Simulation summary

Ta₂CN (P6̄m2, hexagonal), Ti at the Ta position (Ti_Ta) (site 1 of 4), 4.17% Ti doping / OFR2 / density of electronic states g(E) within roughly 0.4 eV on either side of the Fermi level: 0.544 states/eV per atom
Zr₄CN₃ (P4/mmm, tetragonal), B at the C position (B_C), site fraction 1/4 / HSE06 / density of electronic states g(E) within roughly 0.4 eV on either side of the Fermi level: 0.248 states/eV per atom